Calculated properties

[revPBE] ordered Hf0.5Zr0.5SnSe4, isolated sheet, in-plane εxx = εyy = +1.5%: calculated Eg = 0.0 eV